Calculated properties

compound & symmetry & theory & remark & enthalpy of mixing ΔH_mix from the Immm end members CoPt₂Cu₄ and CoNi₂Cu₄ [meV/atom] \\
\hline
Co2Ni3PtCu8 & C2 & r2SCAN & doubtful: it includes the strain energy of another functional's geometry & 2.886 \\